DFT (r2SCAN) predicts that the (100) surface of Nb8Sn (space group I4/mmm) (9.8 Å film) has a density of states within about 0.2 eV of the Fermi level of 1.132 states/eV per atom.

DFT (r2SCAN) gives a (110) surface slab of LaMg8 (parent-cubic {100} orientation, with a thickness of about 14 Å) a density of states within about 0.2 eV of the Fermi level of 0.598 states/eV per atom.

hybrid DFT (HSE06) gives rhombohedral NbLa6O12(10-11) surface (space group R-3) (13.2-Å-thick slab) a density of states within about 0.2 eV of the Fermi level of 0.297 states/eV per atom.

r2SCAN+SOC predicts that hexagonal Al2GaLa2Ge(11-20) surface (space group P-6m2) (6.5-Å-thick slab) has a density of states within about 0.2 eV of the Fermi level of 0.775 states/eV per atom.

hybrid DFT (HSE06) predicts that tetragonal MoGeSi (space group P4/mmm) has a density of states within about 0.2 eV of the Fermi level of 0.050 states/eV per atom.

DFT (PBEsol) gives tetragonal Ga3IrCa(100) surface (space group I4mm) (6.3-Å-thick slab) a density of states within about 0.2 eV of the Fermi level of 0.537 states/eV per atom.

DFT (r2SCAN) gives the (101) surface of Ag4Al (space group I4/m) (10.2 Å film) (remark: doubtful) a density of states within about 0.2 eV of the Fermi level of 0.326 states/eV per atom.

r2SCAN+SOC gives trigonal SnGa2Au2Sr(11-20) surface (space group P-3m1) (4.5-Å-thick slab) a density of states within about 0.2 eV of the Fermi level of 0.508 states/eV per atom.

DFT (PBEsol) predicts that tetragonal CuNiNb6(100) surface (space group I4/mmm) (6.9-Å-thick slab) has a density of states within about 0.2 eV of the Fermi level of 1.172 states/eV per atom.

hybrid DFT (HSE06) predicts that a (111) surface slab of CmPd3 (~7 Å thick, outermost Cm replaced by Hf) has a density of states within about 0.2 eV of the Fermi level of 0.342 states/eV per atom, a spin polarisation near the Fermi level of 5.28 % and a largest spin moment on one atom of 6.749 μB.

DFT (PBEsol) gives tetragonal PdMn2Hf3(110) surface (space group P4/mmm) (4.5-Å-thick slab) a density of states within about 0.2 eV of the Fermi level of 1.016 states/eV per atom, a spin polarisation near the Fermi level of -35.33 % and a largest spin moment on one atom of 1.915 μB.

hybrid DFT (HSE06) gives hexagonal NbTiGe(10-10) surface (space group P-62m) (11.9-Å-thick slab) a density of states within about 0.2 eV of the Fermi level of 0.548 states/eV per atom.

GAM gives orthorhombic TiGe(001) surface (space group Cmcm) (9.2-Å-thick slab) a density of states within about 0.2 eV of the Fermi level of 0.482 states/eV per atom.

OFR2 predicts that the (10-10) surface of CaCu2Ge (space group P63/mmc) (10.7 Å film) (remark: doubtful) has a density of states within about 0.2 eV of the Fermi level of 0.472 states/eV per atom.

hybrid DFT (HSE06) gives tetragonal Ni2Hf2Mg(100) surface (space group P4/mbm) (14.4-Å-thick slab) a density of states within about 0.2 eV of the Fermi level of 0.571 states/eV per atom.

v2-sregTM gives rhombohedral Sc2YN (space group R-3m) a density of states within about 0.2 eV of the Fermi level of 1.181 states/eV per atom and a mean Fermi velocity of 1.872 10⁵ m/s.

DFT (r2SCAN) predicts that orthorhombic Al2Ca3Si2(010) surface (space group Immm) (8.9-Å-thick slab) (remark: doubtful) has a density of states within about 0.2 eV of the Fermi level of 0.495 states/eV per atom.

DFT (r2SCAN) predicts that tetragonal RhNbBaAs2(100) surface (space group I-4m2) (6.1-Å-thick slab) has a density of states within about 0.2 eV of the Fermi level of 0.635 states/eV per atom.

DFT (PBEsol) gives a (010) surface slab of PbO2 (ca. 15 Å thick, outermost oxygen exchanged for selenium) a density of states within about 0.2 eV of the Fermi level of 0.139 states/eV per atom.

DFT (r2SCAN) gives tetragonal AgAuSc(110) surface (space group P4/mmm) (7.4-Å-thick slab) a density of states within about 0.2 eV of the Fermi level of 0.666 states/eV per atom.

r2SCAN+SOC predicts that hexagonal ordered W0.75Mo0.25C(11-20) surface (space group P-6m2) (7.2-Å-thick slab) (remark: doubtful) has a density of states within about 0.2 eV of the Fermi level of 0.360 states/eV per atom.

DFT (r2SCAN) gives orthorhombic PdRu6Nb5(001) surface (space group Immm) (19.1-Å-thick slab) a density of states within about 0.2 eV of the Fermi level of 0.647 states/eV per atom.

DFT (PBEsol) gives monoclinic Zn3NiY (space group P21/m) a density of states within about 0.2 eV of the Fermi level of 0.641 states/eV per atom.

DFT (PBEsol) predicts that tetragonal Mo5V4(110) surface (space group I4/mmm) (12.9-Å-thick slab) has a density of states within about 0.2 eV of the Fermi level of 0.776 states/eV per atom.